First-principles data

| formula | case | functional | Hirshfeld charge of the reacting N atom (at the transition state) [e] |
|---|---|---|---|
| α-cristobalite SiO₂(101) with a single-silanol surface concentration of 4.9 × 10¹⁴ cm⁻² | reaction O-Zr(C5H5)(NMe2)2* + H2 → O-ZrH(C5H5)(NMe2)* + HNMe2 (co-reactant's ligand exchange; following O-H* + ZrCp(NMe2)3 → O-Zr(C5H5)(NMe2)2* + HNMe2; the grafted Zr is bonded to one O of the surface), A_cell = 1.63 nm² | r2SCAN+rVV10 | -0.20 |